Calculated properties

Compound & Space group & Case & Functional & Remark & Principal ⁶⁹Ga hyperfine value (smallest in size) [MHz] & Principal ⁶⁹Ga hyperfine value (middle in size) [MHz] & Principal ⁶⁹Ga hyperfine value (largest in size) [MHz] \\
\hline
wurtzite GaN & P63mc & Mg on Ga's site next to a vacancy of N, charge +1, spin 1/2, about Cs symmetry, nucleus: Ga with 4 N at 1.93 to 2.00 Å, 5.29 Å from the atom with the most spin, mean of 2 alike & HSE06 & this charge is never the stable one; rough, as it's sensitive to the k-mesh; the isotropic part lacks core polarization & 14.6 & 14.8 & 19.4 \\
ZnGaInO$_{4}$ & P2/m, no. 10 & (Al$_{Zn}$ + V$_{Zn}$) complex, Ga and Zn ordered in rows, charge 0, spin 1/2, about C1 symmetry, nucleus: Ga with 4 O at 1.87 to 1.88 Å, 2.36 Å from the atom with the most spin & HSE06 & this charge is never the stable one; the isotropic part lacks core polarization & -66.8 & -69.6 & -71.4 \\